wurtzite aluminium nitride in P63mc, #186, substitutional Au impurity at the Al site (AuAl), charge +2, spin 1, about C3v symmetry, nucleus: N with 3 Al at 1.96 Å and 1 Au at 2.07 Å, 3.21 Å from the atom with the most spin
functional: HSE06 hybrid DFT
¹⁴N Fermi contact hyperfine constant: 1.30 MHz
nitrogen-14 anisotropic hyperfine parameter (A∥ − a)/2: -1.72 MHz
¹⁴N nuclear quadrupole coupling constant: 6.33 MHz
asymmetry parameter of the electric-field-gradient (EFG) tensor: 0.00
site spin magnetisation (Voronoi-cell integration): 0.002 electrons
integrated s spin density inside the atomic PAW sphere: 0.001 electrons

wurtzite gallium mononitride in P63mc, #186, B–F complex (B_Ga–F_i), charge 0, spin 1/2, about Cs symmetry, nucleus: N with 4 Ga at 1.90 to 1.96 Å, 2.63 Å from the atom with the most spin, mean of 2 alike
functional: r²SCAN on HSE06 geometries
remark: in a test radical the isotropic part was over 25% off the all-electron value
¹⁴N Fermi contact hyperfine constant: 7.95 MHz
nitrogen-14 anisotropic hyperfine parameter (A∥ − a)/2: 1.93 MHz

β-trisilicon tetranitride, substitutional Ag impurity at the Si site (AgSi), charge 0, spin 3/2, about Cs symmetry, nucleus: N with 2 Si at 1.73 Å and 1 Ag at 1.97 Å, with the most spin
functional: HSE06 hybrid DFT
¹⁴N Fermi contact hyperfine constant: 17.5 MHz
nitrogen-14 anisotropic hyperfine parameter (A∥ − a)/2: -6.77 MHz
¹⁴N nuclear quadrupole coupling constant: -1.27 MHz
asymmetry parameter of the electric-field-gradient (EFG) tensor: 0.70
site spin magnetisation (Voronoi-cell integration): 0.758 electrons
integrated s spin density inside the atomic PAW sphere: 0.028 electrons

h-boron nitride in P63/mmc, #194, Al–B complex (AlB–BN), at the measured lattice, charge +1, spin 1/2, about Cs symmetry, nucleus: N with 3 B at 1.40 to 1.46 Å, 2.71 Å from the atom with the most spin, mean of 2 alike
functional: PBEsol on HSE06 geometries
¹⁴N Fermi contact hyperfine constant: 0.65 MHz
nitrogen-14 anisotropic hyperfine parameter (A∥ − a)/2: 2.31 MHz
¹⁴N nuclear quadrupole coupling constant: 0.67 MHz
site spin magnetisation (Voronoi-cell integration): 0.043 electrons